Simulation summary

When Hf2Pd9Ga (P4/mmm) is calculated with DFT (r2SCAN), the formation energy is -0.8 eV per atom.
When Na2SrMg(PO4)2 (C2/c) is calculated with DFT (r2SCAN), the formation energy is -2.8 eV per atom.
We ran r2SCAN+U on NaFe₃V₃O₁₂ (P1, no. 1) and found that its formation energy is -2.1 eV per atom.
When HoRh6Ge4 (P-6m2) is calculated with DFT (r2SCAN), the formation energy is -0.8 eV per atom.
When AcPa₂O₆ (P3̄m1, no. 164) is calculated with DFT (r2SCAN), the formation energy is -3.9 eV per atom.
When HgCdF₅ (C2/c, no. 15) is calculated with DFT (r2SCAN), the formation energy is -1.7 eV per atom.
We ran DFT (r2SCAN) on Ti4AlC2 (Cmcm) and found that its formation energy is -0.7 eV per atom.
We ran DFT (r2SCAN) on InAlF₄ (I4/mcm, no. 140) and found that its formation energy is -3.2 eV per atom.
We ran r2SCAN+rVV10 on Rh₂Se (Cmcm, no. 63) and found that its formation energy is -0.2 eV per atom.
We ran DFT (r2SCAN) on Ba₈Bi₄O₁₇ (Cm, no. 8) and found that its formation energy is -2.2 eV per atom.
We ran DFT (r2SCAN) on Ti₃Se₃S (P6₃/m, no. 176) and found that its formation energy is -1.5 eV per atom.
When CrP₂O₆ (C2/c, no. 15) is calculated with r2SCAN+U, the formation energy is -2.3 eV per atom.
When Zr₅Al (P4/mmm, no. 123) is calculated with DFT (r2SCAN), the formation energy is -0.1 eV per atom.
When C₁₁H₉ClO₄ (P2₁, no. 4) is calculated with r2SCAN+rVV10, the formation energy is -0.3 eV per atom.
When Nb₃O (R3̄c, no. 167) is calculated with DFT (r2SCAN), the formation energy is -1.0 eV per atom.
When PdPt3As (Cmcm) is calculated with DFT (r2SCAN), the formation energy is -0.2 eV per atom.